With r²SCAN, we obtain for H2Cu3O2F4 (#14) (remark: not the ground state) a largest on-site spin moment of 0.759 Bohr magnetons.

With LDA, we obtain for the (100) facet of PoGa2Se4 (#87) (7.5 Å film) an ionisation energy of 5.66 eV.

Calculations on an isolated sheet of Sb6S4Se2Te3 (#8) (2 layers) with HLE17 yield a CBM effective mass of 0.18 m_0.

Calculations on a neutral tantalum vacancy in TaVFe4 (#216) (24-atom cell) with WC (remark: doubtful) yield a near-Fermi-level density of states (DOS, window half-width ≈ 0.4 eV) of 1.192 states/eV per atom and a spin polarization near the Fermi level of -7.19 %.

Calculations on the (010) facet of CuInGa3 (#11) (3.9 Å film) with r²SCAN yield a mean NN distance of 2.553 Å, a film thickness (nucleus to nucleus) of 3.481 Å and a shortest interatomic contact of 2.457 Å.

Calculations on a neutral hafnium vacancy in a sheet of HfZrS4 (24-atom cell) with r²SCAN+D3(BJ)-ATM yield a theoretical widest DOS gap near the Fermi level EF of 1.476 eV and a theoretical ε(lowest unoccupied) − ε(highest occupied) of 1.476 eV.

With r²SCAN, we obtain for a neutral tellurium self-interstitial in MgCd2Se2Te (#156) (24-atom cell, from the pure elements) a defect formation energy of 2.16 eV.

With r²SCAN, we obtain for an yttrium substitutional on lanthanum in Cs3LaI6 (#84) (1 in 4) a substitution energy of 0.39 eV.